DFT results

- Ta2CrMnCo2 (C2/m): PBEsol mean separation ⟨d⟩ between manganese and its 6 closest neighbors 2.369 Å, mean separation ⟨d⟩ between cobalt and its 6 closest neighbors 2.389 Å